Calculated properties

HSE06 run on (11-20) Bi2Hg surface (P-3m1), d_slab = 9.0 Å finished: computed minimum direct band gap = 0.953 eV
TASK run on (110) RuWNbTa surface (F-43m), d_slab = 9.0 Å finished: average DOS within approximately ±0.2 eV of the Fermi level = 0.658 states/eV per atom
r2SCAN run on CoCeGe3, thin (100)-oriented layer, approximately 11 Å thick finished: average DOS within approximately ±0.2 eV of the Fermi level = 1.069 states/eV per atom
PBEsol run on Sn2Ni4Sr4Si3Ge3 (Cm) finished: formation energy from the elements = -0.54 eV per atom
r²SCAN+D4 run on (100) Ag4Au5 surface (I4/mmm), d_slab = 4.3 Å finished: computed band-gap energy = 0.00 eV
LDA run on Zn3Mo2O9 (P21/m), Fe substituting for Mo (site 2 of 2), 1 in 4 finished: net spin magnetization integrated over the cell = 2 μB, maximum spin magnetic moment on a single atom = 1.322 μB
HSE06 run on CeSi2 (I41/amd), (110) surface, 10.0 Å film (remark: doubtful: it includes the strain energy of another functional's geometry) finished: surface energy = 0.94 J/m²
r2SCAN run on Rb2NaCrF6 (Fm-3m), Cs substituting for Rb, 1 in 6 finished: net spin magnetization integrated over the cell = 9 μB, maximum spin magnetic moment on a single atom = 2.550 μB
PBEsol run on CdBr2, Tl replacing Cd in a sheet, 1/12 substitution finished: net spin magnetization integrated over the cell = 1 μB, maximum spin magnetic moment on a single atom = 0.276 μB
SCAN+rVV10 run on Zn8Zr3Hf (P3m1), neutral Zr vacancy defect (next to 1 Hf, 12 Zn and 3 Zr), cell size N_atoms = 36 finished: average DOS within approximately ±0.4 eV of the Fermi level = 0.811 states/eV per atom
SOGGA11 run on AlB2-type ScB2 (P6/mmm), P substituting for B, 1 in 16 finished: energy of substitution = -0.30 eV
LAK run on HfTiAsP (P-6m2) finished: average DOS within approximately ±0.4 eV of the Fermi level = 0.328 states/eV per atom
rVV10 run on Mo3WS6Te2 (P-6m2), neutral Mo interstitial, 36-atom simulation cell, with respect to the elemental phases (remark: doubtful: the cells may differ in a second way, such as a distortion that only some of them made, so their differences needn't come from the stated change) finished: ΔE_f = 2.83 eV
HSE06 run on Cu2Co3Y (P6/mmm), neutral Cu vacancy defect, cell size N_atoms = 36 finished: average DOS within approximately ±0.4 eV of the Fermi level = 0.318 states/eV per atom, spin polarisation near the Fermi level = -0.77 %, net spin magnetization integrated over the cell = 27.02 μB, maximum spin magnetic moment on a single atom = 1.865 μB
AM05 run on Hf3ZrIr4Ni4 (Cm) (remark: doubtful: it includes the strain energy of another functional's geometry) finished: formation energy from the elements = -0.64 eV per atom
rev-vdW-DF2 run on MoNbZr (Imma) finished: average DOS within approximately ±0.4 eV of the Fermi level = 1.074 states/eV per atom
DD-r²SCANH run on CrLiCs2I6 (P-3m1) finished: computed max. energy gap near E_F = 2.591 eV, computed E_LUMO − E_HOMO = 2.591 eV, maximum spin magnetic moment on a single atom = 3.355 μB
MACE-MPA-0 (machine-learned potential) run on AlMoHf6 (I4/mmm) finished: C44 = 73.50 GPa, ν_H = 0.341, longitudinal sound speed in the polycrystalline material = 3.900 km/s, v_t (polycrystal) = 1.916 km/s, elastic-constant Debye temperature T_D = 234.9 K
r²SCAN+rVV10 run on CrSeBr (P3m1) finished: net spin moment = 1.00 Bohr magnetons per atom
HSE06 run on MgAu6Ag (P-6m2), Li substituting for Au (site 2 of 2), 1 in 18 finished: energy of substitution = -0.89 eV
HSE06 run on TiAu3Zn2 (P4/mmm), (110) surface, 4.3 Å film finished: work function Φ = 4.23 eV
SevenNet-l3i5 (machine-learned potential) run on Sr2Ca2Mg2P2BiSb (Cm) finished: Voigt–Reuss–Hill shear modulus = 19.58 GPa, Hill-averaged Young's modulus = 50.35 GPa, Γ-point frequency of the computational cell's topmost phonon branch = 280.2 1/cm, excess enthalpy over a mechanical mixture of Cmc21 SrCaMgPSb and Cmc21 SrCaMgPBi = 0.512 meV atom⁻¹, ν_H = 0.286, longitudinal sound speed in the polycrystalline material = 4.050 km/s
r2SCAN run on IrMn3 (Pm-3m) (remark: doubtful) finished: formation energy from the elements = -0.08 eV per atom
HSE12s run on SnSc2Mg (P4/mmm), neutral Mg-on-Sn antisite, cell size N_atoms = 32 finished: average DOS within approximately ±0.4 eV of the Fermi level = 0.766 states/eV per atom
HSEsol+SOC run on Ba2LaAu (P4mm), (110) surface, 8.3 Å film (remark: doubtful: it includes the strain energy of another functional's geometry) finished: surface energy = 0.47 J/m²
r2SCAN run on AlCr4V, thin (101)-oriented layer, t ≈ 8 Å, outermost Cr atoms replaced with Fe (remark: doubtful) finished: work function Φ = 4.27 eV
PBEsol run on W3Si5C8 (Pm) finished: average DOS within approximately ±0.4 eV of the Fermi level = 0.363 states/eV per atom
PBEsol run on CuCaO2 (Cmcm), neutral Cu vacancy defect, 32-atom simulation cell, with respect to the elemental phases (remark: doubtful) finished: ΔE_f = 0.92 eV
TM run on (101) ZrMgN2 surface (I41/amd), d_slab = 8.0 Å (remark: doubtful: it includes the strain energy of another functional's geometry) finished: surface energy = 1.78 J/m²
HSE06+D3(BJ) run on PdSeS (P3m1) finished: average DOS within approximately ±0.4 eV of the Fermi level = 0.202 states/eV per atom
PBEsol run on VMn2Al5 (I4/mmm), Re substituting for Mn, 1 in 8 finished: average DOS within approximately ±0.4 eV of the Fermi level = 0.546 states/eV per atom, spin polarisation near the Fermi level = -19.88 %, net spin magnetization integrated over the cell = 15.7 μB, maximum spin magnetic moment on a single atom = 2.304 μB
r²SCAN+D3(BJ)-ATM run on VOF2 (Pnn2), Cl replacing O, 1/8 substitution finished: net spin magnetization integrated over the cell = 9 μB, maximum spin magnetic moment on a single atom = 1.429 μB